Calculated properties

(001) AlAuS2 surface (C2/c, monoclinic), film thickness 11.7 Å by HSE12s -> CBM depth below vacuum 3.72 eV
Pb4SSe3 (P21/m), (001) surface, 12.1 Å film by DFT (r2SCAN) -> CBM depth below vacuum 3.21 eV
(11-20) Zn2BeSeTe2 surface (P3m1, trigonal), film thickness 4.1 Å by BEEF-vdW -> CBM depth below vacuum 3.28 eV
Hf2TiSe6 (P-31m), sheet, 4 layers by r²SCAN+rVV10 -> CBM depth below vacuum 5.35 eV
IrSiTe (P21/c), (010) surface, 12.5 Å film by WC -> CBM depth below vacuum 4.82 eV
LiAlH4 (I41/a), (001) surface, 5.2 Å film by HSEsol -> CBM depth below vacuum 1.85 eV
ZnSnSSe (P3m1, trigonal), 2D sheet, 3-layer by DFT-LDA (remark: doubtful) -> CBM depth below vacuum 4.25 eV
(11-20) beta-HCoO2 surface, film thickness 11.4 Å by r²SCAN+rVV10 -> CBM depth below vacuum 4.98 eV
NbTeSeI2 (C2/m, monoclinic), 2D sheet, 1-layer by DFT-LDA -> CBM depth below vacuum 3.80 eV
beta-RbCrCl3 (C2/m), (100) surface, 6.0 Å film by AM05 (remark: not the ground state) -> CBM depth below vacuum 2.96 eV
(001) CsI4 surface (P2_1/c, monoclinic), film thickness 15.3 Å by hybrid DFT (HSE06) -> CBM depth below vacuum 3.39 eV
CaCO3 (P-1), (001) surface, 12.5 Å film by hybrid DFT (HSE06) -> CBM depth below vacuum 0.90 eV
Ga6Te3SeS2 (Cm), sheet, 2 layers by DFT-LDA (remark: doubtful) -> CBM depth below vacuum 3.99 eV
(11-20) Ca2AsI surface (R-3m, rhombohedral), film thickness 8.7 Å by hybrid DFT (HSE06) -> CBM depth below vacuum 2.32 eV
IrPS3Se (C2/m, monoclinic), 2D sheet, 1-layer by r²SCAN+D3(BJ)-ATM+SOC -> CBM depth below vacuum 4.11 eV
(11-20) FeMgRb2H6 surface (P-3m1, trigonal), film thickness 6.0 Å by hybrid DFT (HSE06) -> CBM depth below vacuum 1.32 eV
(010) arsenopyrite-type FeAsTe surface, film thickness 12.1 Å by DFT (r2SCAN) -> CBM depth below vacuum 4.91 eV
CdI2 (R-3m), sheet, 3 layers by r²SCAN+D3(BJ)-ATM -> CBM depth below vacuum 3.81 eV
(100) Rb2GeClBr3 surface (Immm, orthorhombic), film thickness 5.2 Å by PBEsol+D3(BJ) -> CBM depth below vacuum 2.75 eV
(100) In2AgPSe2 surface (I-4m2, tetragonal), film thickness 8.4 Å by hybrid DFT (HSE06) -> CBM depth below vacuum 4.41 eV
SbBO3 (P-1, triclinic), 2D sheet, 4-layer by rev-vdW-DF2 -> CBM depth below vacuum 2.94 eV
NaH3O2 (Pbca, orthorhombic), 2D sheet, 2-layer by MS1 -> CBM depth below vacuum 0.94 eV
(10-11) ilmenite SnZnO3 surface, film thickness 4.4 Å by hybrid DFT (HSE06) -> CBM depth below vacuum 4.61 eV
Bi2AsS2 (C2/m), (010) surface, 6.1 Å film by DFT (r2SCAN) -> CBM depth below vacuum 4.48 eV
(11-20) Zn2Hg2S3Te surface (P3m1, trigonal), film thickness 4.0 Å by DFT-LDA -> CBM depth below vacuum 3.76 eV
(010) TlCsTeSe2 surface (C2/m, monoclinic), film thickness 8.1 Å by HISS -> CBM depth below vacuum 3.67 eV
BeZnS2 (Cm), (11-20) surface, 7.2 Å film by DFT (r2SCAN) -> CBM depth below vacuum 2.92 eV
(100) VCdO3 surface (Pnma, orthorhombic), film thickness 14.3 Å by hybrid DFT (HSE06) -> CBM depth below vacuum 2.65 eV
ZrTeS4 (C2/m), sheet, 5 layers by rVV10 -> CBM depth below vacuum 5.15 eV
(010) Zn2Fr2Te3 surface (C2/m, monoclinic), film thickness 6.7 Å by DFT (PBEsol) (remark: doubtful: the cell's symmetry or starting geometry may have kept it from a lower structure) -> CBM depth below vacuum 2.60 eV
(010) Cd4MgSe2Te3 surface (Cm, monoclinic), film thickness 4.5 Å by HISS -> CBM depth below vacuum 3.22 eV
(100) Ta2ZnO6 surface (Imm2, orthorhombic), film thickness 5.6 Å by HISS -> CBM depth below vacuum 2.38 eV